r²SCAN predicts that RuMnLa in Imma, no. 74 has a density of states at the Fermi energy of 0.68 per eV per atom.
r²SCAN predicts that Mg13Ag2 in P-1 has an Ag 4d electron count per atom (filled states) of 9.9 and a DOS-weighted average of E − EF over occupied Ag 4d states of -5.49 eV.
r²SCAN+rVV10 gives TlRb3At4 in I4/mmm, no. 139 a Rb 4p electron count per atom (filled states) of 6.0, a mean energy of the filled rubidium 4p states measured from the valence band edge of -10.24 eV, a Tl 6s electron count per atom (filled states) of 2.0, a mean energy of the filled thallium 6s states measured from the valence band edge of -4.22 eV, a Tl 6p electron count per atom (filled states) of 1.0 and a mean energy of the filled thallium 6p states measured from the valence band edge of -2.14 eV.
r²SCAN+rVV10 predicts that MnFrTe2 in C2/c, no. 15 has a ΔEf of -0.78 eV atom⁻¹.
r²SCAN+U predicts that VMnTl2F6 in Fm-3m, no. 225 has a magnetic moment on the manganese atom of 4.27 μB and a magnetic moment on the vanadium atom of -2.26 μB.
r²SCAN gives SrGaF6 in Fm-3m a magnetic moment on the fluorine atom of 0.16 μB.
r²SCAN predicts that Co2PdPtSi2 in P4mm has a volume of 12.5 Å³/atom.
r²SCAN shifted to the HSE06 gap gives Na3HS2O8 in P21/c, no. 14 a RI (long-wavelength limit) of 1.49, an optical permittivity ε_opt of 2.22, a real refractive index (589 nm) of 1.50, a birefringence Δn at long wavelengths of 0.011, a 589 nm birefringence of 0.012 and a reciprocal dispersive power of 85. Experimentally, it has a refractive index of 1.479 (at 589 nm, greatest principal value).
r²SCAN+rVV10 predicts that Y3CeNa3Se8 in R-3m, no. 166 has an in-plane (ab) hole effective mass of 1.5 mₑ and a hole effective mass along c of 1.4 mₑ.
r²SCAN gives Ni6Ca3SiB2 in R-3m, no. 166 a C11 of 197 GPa, a C12 of 67.9 GPa, a C13 of 72.1 GPa, a C33 of 225 GPa, a C44 of 49.8 GPa and a C14 of 2.6 GPa.
r²SCAN predicts that NbTiC2 in R-3m, no. 166 has a mean Ti Bader volume of 7.9 Å³, a mean Nb Bader volume of 10.6 Å³ and a mean C Bader volume of 12.1 Å³.
r²SCAN gives ZrScSe2 in Imm2, no. 44 a ΔEf of -1.61 eV atom⁻¹.
r²SCAN gives AuCu4Pd in F-43m, no. 216 a Pd 4d electron count per atom (filled states) of 9.5, a DOS-weighted average of E − EF over occupied Pd 4d states of -2.51 eV, a Cu 3d electron count per atom (filled states) of 9.8, a DOS-weighted average of E − EF over occupied Cu 3d states of -2.84 eV, an Au 5d electron count per atom (filled states) of 9.7 and a DOS-weighted average of E − EF over occupied Au 5d states of -4.59 eV.
r²SCAN gives CuMgLa2 in P4/mmm, no. 123 (remark: metallic, and in good metals electrons carry most of the heat) a ratio of bulk to shear moduli (K/G) of 2.54, a speed of sound (longitudinal) of 3.40 km/s, a transverse acoustic velocity of 1.73 km/s, a mean sound velocity vm of 1.94 km/s, a Debye temperature (ΘD) of 191 K and a theoretical minimum κL of 0.42 W m-1 K-1.
HSE06 gives CrRb4S4 in P42/nmc, no. 137 a calculated energy gap of 2.31 eV.
r²SCAN+rVV10 predicts that MgCa4Te5 in R-3m, no. 166 has a shear elastic modulus of 27.1 GPa, a Young's modulus of 67.4 GPa, a negative ratio of transverse to axial strain of 0.24, a crystallographic density Dx of 4.44 g/cm³, a B of 43.3 GPa and an AU of 0.28.
r²SCAN+rVV10 predicts that BaAg5Se4 in Immm has a mean imaginary dielectric constant ε₂ due to interband transitions at wavelengths of 800 to 2500 nm of 5.0.
r²SCAN predicts that MgHf6Zr in Amm2 has a Hf–Hf nearest-neighbor distance of 3.11 Å, a shortest Mg–Hf bond length of 3.12 Å and a shortest Mg–Zr bond length of 3.13 Å.
r²SCAN+U predicts that WMnF6 in R-3, no. 148 has an onset of opposite-spin states below the top of the valence band of 0.77 eV and an opposite-spin CBM relative to the overall CBM of 1.04 eV.
r²SCAN gives Sc4MgAg2Zn in R-3m a shortest Sc–Zn bond length of 2.81 Å, a shortest Sc–Ag bond length of 2.88 Å and a shortest Sc–Mg bond length of 3.03 Å.
r²SCAN shifted to the HSE06 gap predicts that Zn2TeO5 in C2/c, no. 15 has a RI (long-wavelength limit) of 1.96, an optical permittivity ε_opt of 3.83, a real refractive index (589 nm) of 2.00, a birefringence Δn at long wavelengths of 0.049, a 589 nm birefringence of 0.046 and a reciprocal dispersive power of 30.
r²SCAN gives Pt3Pu5 in P63/mcm, no. 193 a Pu 6d electron count per atom (filled states) of 2.2, a DOS-weighted average of E − EF over occupied Pu 6d states of -2.62 eV, a Pu 5f electron count per atom (filled states) of 5.4, a DOS-weighted average of E − EF over occupied Pu 5f states of -1.09 eV, a Pt 5d electron count per atom (filled states) of 8.8 and a DOS-weighted average of E − EF over occupied Pt 5d states of -3.77 eV.
r²SCAN+U predicts that NbCe3O7 in Cmcm, no. 63 has an average Ce Bader charge of 2.14 e, an average Nb Bader charge of 2.88 e and an average O Bader charge of -1.33 e.
r²SCAN gives Y3IrAl3Si2 in P-62m a mean Y Bader volume of 15.3 Å³, a mean Ir Bader volume of 37.6 Å³, a mean Al Bader volume of 10.0 Å³ and a mean Si Bader volume of 30.1 Å³.
r²SCAN+U gives V2O3F3 in P1, no. 1 a C44 of 58.2 GPa, a C55 of 55.8 GPa, a C66 of 56.9 GPa, a C14 of -21.6 GPa, a C15 of -3.2 GPa and a C16 of -0.2 GPa.
r²SCAN+U predicts that beta-CuAgPO4 has an O 2p electron count per atom (filled states) of 5.1 and a mean energy of the filled oxygen 2p states measured from the valence band edge of -3.94 eV.
HSE06 gives VBaLiF6 in C2, no. 5 a calculated energy gap of 3.73 eV.
r²SCAN gives Ga2Ru3Mg3B in P-62m, no. 189 a Ru 4d electron count per atom (filled states) of 7.6, a DOS-weighted average of E − EF over occupied Ru 4d states of -1.90 eV, a Ga 4s electron count per atom (filled states) of 1.4, a DOS-weighted average of E − EF over occupied Ga 4s states of -6.75 eV, a Ga 4p electron count per atom (filled states) of 2.7 and a DOS-weighted average of E − EF over occupied Ga 4p states of -3.05 eV.
r²SCAN+rVV10 gives Na6MnSe4 in P63mc an average on-site plus induced spin moment μs per Mn of 5 μB.
r²SCAN predicts that CuSrS2 in P4/nmm, no. 129 has a mean Sr Bader volume of 19.2 Å³, a mean Cu Bader volume of 11.8 Å³ and a mean S Bader volume of 26.8 Å³.
r²SCAN shifted to the HSE06 gap gives LiGeBS4 in I-4 a refractive index for 589 nm light polarised normal to the c axis of 2.40 and a nc(589 nm) of 2.38.
r²SCAN predicts that Al4IrYSi2 in P4/mmm, no. 123 has a bare Drude plasma energy of 3.95 eV, a minimum Drude plasma frequency over polarization directions of 3.25 eV, a lowest plasmon energy of 16.75 eV, a localized surface plasmon resonance quality factor −ε1/ε2 at 633 nm of 0.02, an αs (opaque sample) of 42 % and a visible transmittance T_vis at a film thickness of 10 nm of 21 %.